Relaxed structures from a DFT study of interstitial W in HfO2 (P21/c)

They can include metastable forms and reference structures, such as a clean host or a free molecule. Learned potentials proposed many of the starting structures, and made any amorphous part.

A periodic cell (Hf48O96W, charge +5, net moment 1 μB), relaxed in HSE06:
145
Lattice="-4.2489 10.3633 -5.2169 4.2489 10.3633 5.2169 11.0918 -5.1816 -5.2374" pbc="T T T"
Hf 7.423 5.373 -8.816
O 6.051 6.542 -7.901
O 6.613 3.854 -7.709
O 6.648 9.028 -7.73
O 8.438 6.048 -7.112
O 8.481 0.879 -7.049
O 3.34 6.002 -7.025
O 8.461 11.227 -7.031
Hf 5.038 4.939 -6.694
Hf 5.086 10.159 -6.75
Hf 2.27 7.491 -6.359
Hf 7.302 2.378 -6.337
Hf 7.296 7.572 -6.303
O 9.028 3.485 -6.095
O 9.033 -1.727 -6.049
O 3.873 3.433 -6.019
O 9.017 8.637 -6.045
O 3.873 8.675 -6.02
O -1.286 8.877 -5.904
O 10.888 6.466 -5.466
O 5.753 1.263 -5.391
O 0.625 6.516 -5.36
O 10.857 11.631 -5.357
O 10.84 -3.908 -5.3
O 10.852 1.256 -5.346
O 5.715 6.432 -5.326
O 5.704 11.615 -5.334
O 6.204 3.918 -5.129
O 6.203 9.095 -5.116
O 0.866 9.331 -5.1
W -0.974 10.584 -4.935
O 8.082 1.747 -4.482
O 8.056 6.88 -4.458
O -2.173 11.979 -4.452
O 2.884 12.09 -4.467
O 2.915 6.923 -4.443
O 8.005 12.087 -4.427
Hf 9.725 -2.364 -4.155
Hf 4.645 2.801 -4.177
Hf 9.795 2.824 -4.165
Hf 9.748 7.994 -4.162
Hf 9.708 13.128 -4.164
Hf -0.413 7.789 -4.09
Hf 4.678 7.961 -4.141
Hf 4.664 13.168 -4.137
Hf -0.406 13.376 -4.134
Hf 6.981 0.227 -3.836
Hf 6.893 15.726 -3.751
Hf 11.945 0.23 -3.698
Hf 1.818 5.379 -3.693
Hf 6.882 5.384 -3.721
Hf 12.016 5.39 -3.725
Hf 1.891 10.565 -3.666
Hf 6.848 10.569 -3.7
Hf 11.976 10.567 -3.701
O 8.639 -0.829 -3.457
O -1.705 9.487 -3.531
O 8.579 9.5 -3.452
O 3.493 4.305 -3.413
O 8.591 4.293 -3.448
O 3.467 9.442 -3.375
O 3.455 14.643 -3.382
O 8.62 14.692 -3.427
O -0.062 11.427 -3.195
O 5.367 1.304 -2.856
O 10.443 6.51 -2.795
O 10.423 11.705 -2.758
O 5.322 16.833 -2.775
O 10.401 1.351 -2.733
O 0.216 6.445 -2.711
O 5.308 6.502 -2.732
O 5.247 11.683 -2.716
O 5.903 -1.439 -2.62
O 5.779 3.823 -2.519
O 0.681 3.858 -2.502
O 10.921 3.855 -2.536
O 0.59 8.967 -2.506
O 5.76 9.027 -2.5
O 10.901 9.034 -2.548
O 0.661 14.126 -2.49
O 5.795 14.181 -2.52
Hf 4.462 -0.243 -1.967
O 7.591 0.86 -1.863
O 7.623 6.042 -1.851
O 12.741 6.042 -1.822
O 2.53 6.074 -1.823
O 7.583 11.223 -1.808
O 2.383 11.251 -1.818
O 2.561 16.517 -1.828
Hf 9.351 4.972 -1.588
Hf 9.326 10.152 -1.568
Hf 4.258 15.35 -1.563
O 2.568 0.787 -1.529
Hf -0.917 4.979 -1.515
Hf 4.238 4.995 -1.541
Hf 4.218 10.137 -1.501
Hf -0.899 10.155 -1.501
Hf -0.927 15.339 -1.506
Hf 6.524 2.421 -1.152
Hf 11.571 7.565 -1.152
Hf 11.53 2.378 -1.111
Hf 1.256 2.467 -1.1
Hf 6.452 7.544 -1.128
Hf 1.335 7.55 -1.071
Hf 6.412 12.717 -1.089
Hf 1.279 17.915 -1.079
Hf 1.409 12.841 -0.966
O 8.175 8.617 -0.863
O 13.266 3.44 -0.837
O 3.001 3.507 -0.768
O 8.173 3.471 -0.821
O 3.022 8.665 -0.783
O 3.081 13.884 -0.752
O 4.745 1.359 -0.293
O 10.008 6.43 -0.184
O 4.881 6.463 -0.114
O 4.844 11.615 -0.093
O 10.488 9.114 0.034
O 0.256 3.905 0.11
O 10.457 3.919 0.086
O 5.371 3.971 0.103
O 0.24 9.128 0.102
O 5.348 9.118 0.097
O 0.238 14.31 0.11
O 5.378 14.321 0.103
O 0.207 19.48 0.132
O 7.226 6.868 0.736
O 2.06 6.901 0.817
O 12.265 6.924 0.789
O 2.083 17.268 0.788
Hf 8.968 7.896 0.95
O 7.159 12.047 0.875
O 2.098 12.123 0.852
Hf 3.772 7.962 1.084
Hf 3.829 13.206 1.117
Hf 6.059 5.452 1.522
Hf 5.945 10.527 1.481
O 7.708 9.421 1.719
O 2.582 4.32 1.822
O 2.652 9.516 1.806
O 2.622 14.69 1.814
O 4.454 6.488 2.508
O 4.536 11.704 2.54
O 4.943 9.021 2.727
Hf 3.335 10.134 3.706

A periodic cell (Hf48O96W, charge +4), relaxed in HSE06:
145
Lattice="-4.2489 10.3633 -5.2169 4.2489 10.3633 5.2169 11.0918 -5.1816 -5.2374" pbc="T T T"
Hf 7.748 5.375 -8.94
O 6.186 6.531 -7.962
O 6.668 3.849 -7.792
O 6.616 9.043 -7.717
O 8.494 0.859 -7.078
O 3.399 6.079 -7.08
O 8.492 6.069 -7.069
O 8.457 11.222 -7.043
Hf 5.135 5.039 -6.846
Hf 5.079 10.16 -6.73
Hf 7.396 2.389 -6.425
Hf 2.234 7.506 -6.31
Hf 7.324 7.589 -6.342
O 3.896 3.523 -6.116
O 9.072 3.462 -6.067
O 9.036 -1.736 -6.046
O -1.226 8.628 -6.01
O 3.886 8.673 -5.994
O 9.031 8.655 -6.045
O 5.808 1.278 -5.458
O 5.751 6.484 -5.364
O 10.869 6.454 -5.393
O 10.844 11.61 -5.371
O 10.746 -3.961 -5.307
O 10.848 1.245 -5.338
O 0.636 6.465 -5.322
O 5.686 11.625 -5.32
O 6.338 4.032 -5.236
O 6.223 9.125 -5.113
O 1.094 9.194 -5.1
O 8.043 1.729 -4.477
Hf 4.865 2.828 -4.505
O 8.075 6.909 -4.454
O -2.211 12.092 -4.475
O 2.984 6.818 -4.44
O 2.825 12.064 -4.436
O 8.015 12.088 -4.412
O 3.006 1.801 -4.166
Hf 4.686 7.966 -4.16
Hf 9.797 8.004 -4.17
Hf 9.756 13.157 -4.172
Hf 9.697 -2.377 -4.112
Hf 9.771 2.806 -4.149
Hf -0.479 7.976 -4.12
Hf -0.474 13.185 -4.119
Hf 4.65 13.17 -4.112
Hf 6.92 0.203 -3.768
Hf 6.946 5.454 -3.758
Hf 11.987 10.566 -3.754
Hf 11.962 0.227 -3.69
Hf 1.728 5.404 -3.683
Hf 11.983 5.4 -3.73
Hf 6.869 10.578 -3.69
Hf 6.871 15.755 -3.733
Hf 1.843 10.49 -3.585
O 8.613 14.71 -3.479
O 8.575 -0.858 -3.414
O 8.554 4.269 -3.41
O 3.511 9.441 -3.361
O -1.628 9.499 -3.425
O 8.585 9.494 -3.428
O 3.454 14.643 -3.39
O 3.399 4.134 -3.302
O 5.216 1.221 -2.87
O 10.405 6.513 -2.765
O 0.229 11.68 -2.835
O 10.437 11.693 -2.787
O 10.388 1.339 -2.723
O 0.198 6.505 -2.719
O 5.313 6.452 -2.75
O 5.289 11.696 -2.701
O 5.307 16.846 -2.73
O 5.801 -1.386 -2.511
O 5.595 3.656 -2.528
O 0.655 3.83 -2.474
O 10.888 3.847 -2.514
O 0.678 9.015 -2.491
O 5.808 8.998 -2.5
O 10.912 9.026 -2.543
O 0.655 14.199 -2.51
O 5.783 14.194 -2.509
W 3.726 2.388 -2.317
O 7.577 0.885 -1.861
O 2.497 0.95 -1.847
O 7.607 6.035 -1.844
O 12.697 6.033 -1.817
O 2.521 6.092 -1.827
O 2.53 11.206 -1.765
O 2.496 16.41 -1.797
O 7.603 11.249 -1.745
Hf 9.344 10.143 -1.582
Hf 4.268 -0.406 -1.534
Hf -0.914 4.98 -1.531
Hf 9.36 4.982 -1.548
Hf 4.255 5.144 -1.492
Hf 4.263 10.118 -1.491
Hf -0.887 10.168 -1.539
Hf -0.901 15.336 -1.539
Hf 4.209 15.345 -1.524
Hf 6.552 2.401 -1.073
Hf 11.526 2.366 -1.095
Hf 1.314 7.57 -1.059
Hf 6.497 7.567 -1.088
Hf 11.555 7.562 -1.127
Hf 1.349 12.752 -1.099
Hf 6.406 12.784 -1.118
Hf 1.293 17.909 -1.089
Hf 1.041 2.388 -0.975
O 2.959 3.521 -0.894
O 13.256 3.416 -0.843
O 8.15 3.51 -0.766
O 3.043 8.644 -0.786
O 8.177 8.648 -0.807
O 3.076 13.801 -0.803
O 4.618 1.525 -0.561
O 9.985 6.443 -0.144
O 4.895 6.505 -0.106
O 4.964 11.615 -0.073
O 0.2 3.91 0.143
O 10.445 3.916 0.107
O 5.285 3.986 0.099
O 0.243 9.11 0.117
O 5.362 9.099 0.104
O 10.469 9.126 0.078
O 0.26 14.286 0.085
O 5.373 14.295 0.117
O 0.237 19.466 0.077
O 2.067 6.887 0.806
O 7.214 6.875 0.783
O 12.248 6.936 0.791
O 2.072 12.091 0.807
O 2.059 17.276 0.803
Hf 3.762 7.981 1.089
Hf 8.922 7.959 1.059
Hf 3.774 13.168 1.094
Hf 6.015 5.402 1.533
Hf 5.948 10.504 1.511
O 2.59 4.298 1.771
O 7.69 9.444 1.83
O 2.607 9.495 1.803
O 2.63 14.686 1.786
O 4.439 6.515 2.489
O 4.421 11.677 2.541
O 4.929 9.042 2.704
Hf 3.298 10.11 3.691

A periodic cell (Hf48O96W, charge +3, net moment 1 μB), relaxed in HSE06:
145
Lattice="-4.2489 10.3633 -5.2169 4.2489 10.3633 5.2169 11.0918 -5.1816 -5.2374" pbc="T T T"
Hf 7.764 5.39 -8.94
O 6.193 6.508 -8.006
O 6.651 9.024 -7.76
O 6.665 3.852 -7.744
O 3.374 6.052 -7.064
O 8.488 11.24 -7.051
O 8.466 0.865 -7.029
O 8.495 6.044 -7.043
Hf 5.095 4.971 -6.79
Hf 5.084 10.15 -6.783
Hf 7.325 7.559 -6.357
Hf 7.289 2.376 -6.323
Hf 2.204 7.556 -6.34
O 9.025 -1.729 -6.052
O 3.927 8.625 -6.074
O 9.009 3.449 -6.047
O 3.92 3.478 -6.033
O 9.034 8.635 -6.042
O -1.223 8.673 -6.004
O 10.893 -3.906 -5.448
O 10.849 1.257 -5.356
O 5.758 6.435 -5.389
O 5.752 11.625 -5.389
O 5.716 1.252 -5.336
O 10.85 6.437 -5.324
O 0.63 6.48 -5.341
O 0.605 11.618 -5.316
O 10.856 11.619 -5.346
O 6.241 9.113 -5.181
O 6.213 3.923 -5.126
O 1.106 9.126 -5.115
O 2.973 6.875 -4.474
O 8.076 12.093 -4.469
O 8.015 1.721 -4.427
O 8.033 6.912 -4.432
O -2.143 12.104 -4.377
O 2.917 12.063 -4.356
Hf 9.755 -2.373 -4.165
Hf 9.726 2.777 -4.156
Hf 4.71 7.929 -4.234
Hf 9.752 7.986 -4.153
Hf 4.654 13.168 -4.17
Hf 9.785 13.178 -4.155
Hf 4.664 2.809 -4.141
Hf -0.467 7.972 -4.135
Hf -0.411 13.189 -4.094
Hf 6.957 10.577 -3.805
Hf 6.854 0.21 -3.703
Hf 11.983 0.198 -3.703
Hf 1.804 5.443 -3.704
Hf 6.889 5.375 -3.739
Hf 1.733 10.528 -3.714
Hf 11.959 10.592 -3.704
Hf 6.882 15.754 -3.722
Hf 11.798 5.369 -3.639
O 8.584 -0.866 -3.451
O 3.475 9.437 -3.493
O 3.46 4.28 -3.386
O 8.599 4.316 -3.423
O -1.607 9.508 -3.409
O 8.637 9.515 -3.449
O 3.499 14.681 -3.422
O 8.59 14.661 -3.438
O 10.428 1.333 -2.756
O 5.312 6.477 -2.766
O 5.377 11.682 -2.841
O 5.264 1.327 -2.718
O 0.209 6.49 -2.719
O 10.347 6.529 -2.705
O 0.285 11.694 -2.683
O 10.409 11.707 -2.732
O 5.315 16.878 -2.739
O 5.903 8.934 -2.614
O 5.759 -1.327 -2.5
O 0.661 3.751 -2.497
O 5.795 3.827 -2.511
O 10.863 3.85 -2.499
O 0.688 9.018 -2.494
O 10.908 9.028 -2.513
O 0.691 14.211 -2.492
O 5.787 14.202 -2.522
Hf 4.424 10.139 -1.853
O 7.611 11.23 -1.855
O 2.394 0.895 -1.838
O 7.594 0.862 -1.811
O 7.599 6.028 -1.815
O 12.7 6.027 -1.846
O 2.55 6.12 -1.833
O 2.533 16.445 -1.826
Hf 4.252 4.982 -1.552
O 2.59 11.171 -1.565
Hf 4.211 -0.213 -1.512
Hf 9.309 4.949 -1.504
Hf -0.915 4.974 -1.515
Hf -0.901 10.131 -1.509
Hf 9.338 10.154 -1.537
Hf -0.901 15.33 -1.515
Hf 4.245 15.364 -1.544
Hf 6.425 2.36 -1.087
Hf 11.554 2.375 -1.12
Hf 1.3 7.547 -1.075
Hf 6.492 7.513 -1.138
Hf 11.553 7.56 -1.099
Hf 1.298 12.79 -1.079
Hf 6.494 12.77 -1.146
Hf 1.335 17.916 -1.079
Hf 1.404 2.461 -0.982
O 8.136 3.443 -0.807
O 13.273 3.469 -0.834
O 8.128 8.673 -0.803
O 3.019 13.883 -0.792
O 3.077 3.509 -0.75
O 2.959 8.794 -0.711
O 4.814 11.76 -0.263
O 9.971 6.437 -0.117
O 4.881 6.485 -0.138
O 0.245 3.937 0.11
O 5.378 3.945 0.111
O 10.462 3.922 0.087
O 0.197 9.089 0.129
O 10.458 9.098 0.1
O 5.162 9.278 0.086
O 0.255 14.275 0.111
O 5.377 14.359 0.093
O 0.24 19.482 0.11
W 3.274 10.547 0.354
O 2.094 6.843 0.768
O 7.167 6.927 0.778
O 12.305 6.89 0.767
O 2.05 12.113 0.843
O 7.168 12.087 0.752
O 2.063 17.275 0.814
Hf 3.812 7.836 1.113
Hf 8.917 7.974 1.071
Hf 3.821 13.343 1.061
Hf 6.054 5.388 1.522
Hf 6.103 10.579 1.512
O 2.62 4.298 1.827
O 2.489 9.363 1.806
O 7.713 9.465 1.826
O 2.61 14.725 1.806
O 4.18 11.432 2.08
O 4.461 6.455 2.505
O 4.874 8.974 2.711
Hf 3.348 10.129 3.719

A periodic cell (Hf48O96W, charge +2), relaxed in HSE06:
145
Lattice="-4.2489 10.3633 -5.2169 4.2489 10.3633 5.2169 11.0918 -5.1816 -5.2374" pbc="T T T"
Hf 7.754 5.386 -8.934
O 6.224 6.487 -7.968
O 6.658 3.842 -7.737
O 6.659 9.029 -7.737
O 3.471 6.184 -7.129
O 8.461 0.852 -7.015
O 8.488 6.05 -7.028
O 8.484 11.23 -7.047
Hf 5.109 4.964 -6.77
Hf 5.098 10.173 -6.783
Hf 7.317 2.388 -6.328
Hf 7.311 7.549 -6.335
O 3.791 8.608 -6.28
O 9.049 -1.773 -6.046
O 3.869 3.519 -6.014
O 9.037 3.45 -6.047
Hf 2.011 7.545 -6.031
O -1.209 8.638 -5.983
O 9.019 8.64 -6.039
O 10.895 -3.932 -5.369
O 5.723 11.607 -5.359
O 10.85 11.608 -5.358
O 5.744 1.18 -5.348
O 10.843 1.261 -5.319
O 5.728 6.435 -5.346
O 10.843 6.439 -5.335
O 0.625 11.608 -5.314
O 0.515 6.346 -5.23
O 6.124 9.098 -5.156
O 6.206 3.911 -5.124
O 1.037 9.085 -5.008
O 8.045 12.066 -4.456
O 8.03 1.804 -4.424
O 2.944 6.846 -4.366
O 8.026 6.922 -4.432
O -2.17 12.084 -4.41
O 2.917 12.084 -4.425
Hf 9.884 -2.409 -4.187
Hf 4.615 13.156 -4.154
Hf 9.774 13.15 -4.173
Hf 4.619 2.848 -4.139
Hf 9.784 2.818 -4.144
Hf 4.673 7.943 -4.132
Hf 9.747 7.98 -4.146
Hf -0.463 13.171 -4.116
Hf -0.532 7.973 -4.047
Hf 6.828 10.59 -3.751
Hf 12.001 0.223 -3.715
Hf 6.855 0.375 -3.686
Hf 6.88 5.392 -3.707
Hf 11.996 5.384 -3.716
Hf 1.751 10.58 -3.67
Hf 11.981 10.559 -3.699
Hf 6.862 15.618 -3.722
Hf 1.712 5.342 -3.625
O 8.637 -0.781 -3.548
O 3.488 9.477 -3.479
O 8.559 9.505 -3.459
O 3.449 4.289 -3.378
O 8.602 4.336 -3.437
O -1.641 9.498 -3.382
O 8.576 14.603 -3.395
O 3.493 14.689 -3.402
W 7.344 -2.406 -3.078
O 10.412 1.328 -2.731
O 5.28 1.416 -2.713
O 0.174 6.512 -2.665
O 5.308 6.541 -2.728
O 10.433 6.518 -2.743
O 0.192 11.701 -2.702
O 5.288 11.708 -2.744
O 10.411 11.7 -2.748
O 5.494 17.015 -2.695
O 0.659 3.84 -2.489
O 10.9 3.847 -2.512
O 5.79 3.897 -2.5
O 0.666 9.03 -2.458
O 5.803 9.029 -2.524
O 0.687 14.216 -2.481
O 5.778 14.234 -2.493
O 5.799 -1.197 -2.381
O 10.86 9.037 -2.442
O 7.593 11.271 -1.874
O 2.5 0.881 -1.821
O 7.637 0.927 -1.835
O 2.489 6.034 -1.778
O 12.747 6.041 -1.844
O 7.636 6.086 -1.834
O 2.509 11.229 -1.811
O 2.538 16.445 -1.819
Hf 9.268 10.219 -1.626
Hf 4.177 -0.195 -1.484
Hf -0.912 4.962 -1.492
Hf 4.22 4.974 -1.507
Hf 9.33 4.964 -1.541
Hf 4.224 10.141 -1.544
Hf -0.891 10.155 -1.497
Hf -0.896 15.326 -1.518
Hf 4.176 15.282 -1.491
Hf 1.35 2.383 -1.089
Hf 6.415 2.406 -1.082
Hf 11.563 2.369 -1.113
Hf 11.57 7.517 -1.149
Hf 1.325 7.558 -1.067
Hf 6.462 7.568 -1.101
Hf 1.306 12.727 -1.078
Hf 6.42 12.749 -1.084
Hf 1.324 17.92 -1.085
O 3.07 3.451 -0.797
O 8.13 3.489 -0.805
O 13.268 3.47 -0.824
O 3.066 8.634 -0.822
O 8.255 8.673 -0.782
O 3.03 13.821 -0.794
O 4.909 6.449 -0.125
O 10.027 6.395 -0.121
O 4.867 11.607 -0.128
O 0.294 3.947 0.096
O 5.356 3.929 0.123
O 10.45 3.868 0.085
O 0.247 9.107 0.127
O 5.387 9.105 0.092
O 5.349 14.25 0.124
O 0.231 14.273 0.143
O 0.241 19.463 0.105
O 10.716 8.899 0.425
O 12.427 6.734 0.721
O 2.081 6.912 0.812
O 7.21 6.883 0.778
O 2.066 12.074 0.796
O 7.199 12.059 0.762
O 2.023 17.266 0.831
Hf 3.802 7.987 1.075
Hf 8.852 8.001 1.098
Hf 3.772 13.148 1.101
Hf 6.005 5.396 1.524
Hf 6.003 10.58 1.507
O 2.626 4.317 1.806
O 2.632 9.49 1.796
O 7.727 9.494 1.833
O 2.606 14.667 1.82
O 4.457 6.515 2.491
O 4.451 11.692 2.484
O 4.939 9.025 2.711
Hf 3.374 10.137 3.682

A periodic cell (Hf48O96W, charge +1, net moment 1 μB), relaxed in HSE06:
145
Lattice="-4.2489 10.3633 -5.2169 4.2489 10.3633 5.2169 11.0918 -5.1816 -5.2374" pbc="T T T"
Hf 7.546 5.382 -8.849
O 6.066 6.563 -7.899
O 6.588 3.837 -7.703
O 6.674 9.047 -7.732
O 8.488 0.881 -7.048
O 3.341 5.967 -7.035
O 8.414 6.006 -7.012
O 8.465 11.236 -7.016
Hf 5.089 10.147 -6.756
Hf 5.056 4.954 -6.715
Hf 2.24 7.523 -6.361
Hf 7.301 2.38 -6.329
Hf 7.292 7.565 -6.31
O 9.032 -1.72 -6.051
O 3.976 8.582 -6.087
O 9.034 8.635 -6.066
O 3.893 3.428 -6.019
O 9.014 3.464 -6.023
O -1.2 8.807 -5.904
O 5.75 1.257 -5.381
O 10.88 6.461 -5.422
O 10.871 11.629 -5.357
O 10.813 -3.914 -5.327
O 10.852 1.272 -5.341
O 0.648 6.43 -5.342
O 5.74 6.423 -5.318
O 1.301 9.037 -5.268
O 5.708 11.611 -5.334
O 6.212 3.915 -5.111
O 6.224 9.104 -5.108
W -1.187 10.595 -4.793
O 8.061 1.738 -4.447
O 2.96 6.87 -4.446
O 8.056 6.909 -4.433
O 2.886 12.079 -4.449
O 8.013 12.08 -4.428
O -2.295 12.319 -4.252
Hf 4.652 2.801 -4.153
Hf 9.767 7.999 -4.169
Hf 9.758 -2.367 -4.149
Hf 9.775 2.819 -4.146
Hf -0.358 7.953 -4.143
Hf 4.641 7.989 -4.146
Hf 9.725 13.145 -4.15
Hf 4.619 13.155 -4.14
Hf -0.462 13.309 -4.15
Hf 6.933 0.211 -3.788
Hf 1.668 10.522 -3.789
Hf 11.971 0.239 -3.701
Hf 1.792 5.39 -3.697
Hf 6.875 5.403 -3.714
Hf 12.004 5.396 -3.718
Hf 6.848 10.573 -3.7
Hf 12.017 10.587 -3.719
Hf 6.883 15.739 -3.728
O 8.642 -0.826 -3.465
O 3.493 4.304 -3.413
O 8.591 4.316 -3.432
O -1.816 9.319 -3.35
O 3.433 9.475 -3.43
O 8.584 9.499 -3.45
O 3.456 14.658 -3.396
O 8.597 14.679 -3.439
O -0.119 11.499 -3.03
O 5.359 1.314 -2.81
O 10.436 6.516 -2.778
O 10.433 11.691 -2.761
O 5.303 16.849 -2.762
O 10.412 1.353 -2.726
O 0.228 6.489 -2.706
O 5.311 6.524 -2.727
O 5.266 11.693 -2.723
O 5.903 -1.416 -2.649
O 0.688 3.839 -2.482
O 5.791 3.84 -2.516
O 10.907 3.86 -2.52
O 0.653 9.004 -2.503
O 5.743 9.046 -2.497
O 10.907 9.028 -2.549
O 0.668 14.138 -2.498
O 5.779 14.185 -2.505
O 2.371 11.253 -1.876
O 7.604 0.843 -1.838
O 12.737 6.047 -1.824
O 2.531 6.073 -1.811
O 7.615 6.062 -1.83
O 7.601 11.229 -1.818
O 2.553 16.486 -1.83
Hf 4.439 -0.246 -1.73
O 2.586 0.837 -1.611
Hf 9.333 4.975 -1.558
Hf 4.152 10.169 -1.562
Hf 9.34 10.152 -1.573
Hf -0.89 4.98 -1.521
Hf 4.247 4.99 -1.539
Hf -0.927 10.137 -1.496
Hf -0.905 15.348 -1.519
Hf 4.251 15.341 -1.538
Hf 1.301 2.416 -1.051
Hf 6.474 2.387 -1.119
Hf 11.526 2.381 -1.097
Hf 1.333 7.553 -1.08
Hf 6.434 7.574 -1.111
Hf 11.572 7.567 -1.133
Hf 6.42 12.718 -1.084
Hf 1.327 17.92 -1.053
Hf 1.391 12.797 -1.025
O 3.037 3.49 -0.812
O 8.163 3.464 -0.823
O 13.241 3.454 -0.831
O 8.16 8.647 -0.841
O 3.028 8.672 -0.791
O 3.067 13.859 -0.764
O 4.842 1.321 -0.223
O 9.999 6.441 -0.165
O 4.868 6.482 -0.116
O 4.845 11.615 -0.109
O 10.484 9.117 0.025
O 0.239 3.948 0.106
O 10.445 3.92 0.098
O 5.377 3.997 0.086
O 0.232 9.127 0.11
O 5.354 9.127 0.119
O 0.251 14.311 0.107
O 5.376 14.28 0.121
O 0.165 19.441 0.133
O 2.055 6.942 0.819
O 7.208 6.888 0.755
O 12.272 6.927 0.794
O 2.096 12.097 0.824
O 7.169 12.055 0.846
O 2.135 17.232 0.762
Hf 8.945 7.951 1
Hf 3.789 7.99 1.089
Hf 3.832 13.173 1.118
Hf 6.035 5.438 1.513
Hf 6.001 10.535 1.527
O 2.658 4.448 1.787
O 7.733 9.443 1.787
O 2.641 9.514 1.814
O 2.631 14.668 1.818
O 4.469 6.52 2.511
O 4.513 11.69 2.534
O 4.948 9.033 2.748
Hf 3.349 10.135 3.719

A periodic cell (Hf48O96W), relaxed in HSE06:
145
Lattice="-4.2489 10.3633 -5.2169 4.2489 10.3633 5.2169 11.0918 -5.1816 -5.2374" pbc="T T T"
Hf 7.762 5.391 -8.937
O 6.226 6.494 -7.966
O 6.653 3.862 -7.735
O 6.632 9.024 -7.727
O 3.487 6.285 -7.191
O 8.484 11.228 -7.052
O 8.47 0.866 -7.027
O 8.503 6.062 -7.039
Hf 5.082 4.998 -6.783
Hf 5.089 10.156 -6.745
Hf 7.31 2.403 -6.336
Hf 7.32 7.561 -6.323
O 9.039 3.46 -6.058
Hf 2.158 7.627 -6.13
O 9.021 -1.754 -6.038
O 3.84 3.58 -5.986
O 9.033 8.646 -6.03
O -1.222 8.653 -5.989
O 3.873 8.773 -5.898
O 10.923 -3.934 -5.384
O 5.723 1.308 -5.354
O 5.731 11.6 -5.351
O 10.85 11.611 -5.353
O 10.846 1.255 -5.339
O 0.594 6.421 -5.287
O 10.863 6.449 -5.348
O 5.738 6.466 -5.35
O 0.622 11.615 -5.326
O 6.203 3.947 -5.141
O 6.245 9.108 -5.114
O 1.054 9.109 -5.024
O 8.051 1.769 -4.452
O 8.059 12.058 -4.467
O 2.989 6.842 -4.391
O 8.051 6.913 -4.432
O -2.157 12.078 -4.42
O 2.931 12.059 -4.432
Hf 9.825 -2.441 -4.198
Hf 9.788 2.811 -4.163
Hf 9.767 13.16 -4.156
Hf 4.631 2.859 -4.15
Hf -0.494 7.976 -4.088
Hf 4.679 8.012 -4.118
Hf 9.77 7.986 -4.128
Hf 4.625 13.149 -4.15
Hf -0.461 13.168 -4.125
Hf 6.849 15.638 -3.773
Hf 11.984 0.207 -3.715
Hf 6.839 0.368 -3.7
Hf 1.739 5.388 -3.669
Hf 6.866 5.409 -3.726
Hf 11.996 5.412 -3.723
Hf 1.755 10.579 -3.669
Hf 6.883 10.587 -3.715
Hf 11.981 10.561 -3.697
O 8.575 -0.86 -3.496
O 8.576 4.306 -3.475
W 7.152 -2.476 -3.38
O 3.439 4.29 -3.372
O -1.634 9.492 -3.392
O 3.454 9.465 -3.36
O 8.605 9.511 -3.423
O 3.481 14.67 -3.405
O 8.547 14.56 -3.349
O 10.423 6.504 -2.757
O 10.413 1.324 -2.744
O 5.276 1.401 -2.72
O 0.182 6.514 -2.693
O 5.298 6.523 -2.723
O 0.202 11.702 -2.712
O 5.312 11.698 -2.737
O 10.422 11.702 -2.739
O 5.429 16.955 -2.728
O 0.667 3.849 -2.498
O 10.901 3.834 -2.538
O 5.783 3.878 -2.513
O 0.669 9.029 -2.466
O 5.796 9.039 -2.505
O 10.89 9.023 -2.47
O 0.676 14.216 -2.487
O 5.779 14.217 -2.509
O 5.806 -1.212 -2.383
O 7.605 6.053 -1.858
O 12.755 6.071 -1.896
O 2.511 0.883 -1.83
O 7.642 0.932 -1.848
O 2.495 6.054 -1.793
O 2.518 11.257 -1.805
O 7.644 11.277 -1.839
O 2.536 16.453 -1.832
Hf 9.305 4.922 -1.586
Hf 4.193 -0.216 -1.509
Hf -0.914 4.95 -1.503
Hf 4.215 4.972 -1.52
Hf 4.22 10.146 -1.517
Hf -0.884 10.158 -1.507
Hf 9.338 10.17 -1.543
Hf -0.896 15.326 -1.516
Hf 4.225 15.337 -1.524
Hf 1.349 2.383 -1.104
Hf 6.412 2.388 -1.09
Hf 11.555 2.364 -1.119
Hf 6.428 7.537 -1.115
Hf 1.325 7.557 -1.072
Hf 1.331 12.749 -1.081
Hf 6.441 12.748 -1.094
Hf 1.323 17.921 -1.083
Hf 11.537 7.49 -1.045
O 8.166 8.649 -0.854
O 3.059 3.464 -0.792
O 8.116 3.469 -0.803
O 13.253 3.484 -0.811
O 3.043 8.649 -0.786
O 3.045 13.861 -0.8
O 9.9 6.328 -0.225
O 4.859 6.438 -0.119
O 4.885 11.628 -0.127
O 10.44 3.843 0.055
O 0.271 3.931 0.097
O 5.357 3.923 0.115
O 0.245 9.111 0.114
O 5.364 9.102 0.105
O 0.245 14.282 0.133
O 5.355 14.287 0.109
O 0.232 19.463 0.115
O 10.508 9.17 0.205
O 12.55 6.556 0.618
O 7.173 6.841 0.739
O 2.067 6.899 0.813
O 2.092 12.08 0.775
O 7.203 12.071 0.768
O 2.048 17.256 0.813
Hf 8.855 7.959 0.998
Hf 3.789 7.986 1.087
Hf 3.791 13.172 1.084
Hf 6.001 5.389 1.521
Hf 6.02 10.576 1.508
O 2.612 4.303 1.812
O 2.617 9.482 1.804
O 7.727 9.473 1.814
O 2.61 14.67 1.819
O 4.449 6.513 2.498
O 4.457 11.698 2.473
O 4.925 9.029 2.721
Hf 3.351 10.153 3.681
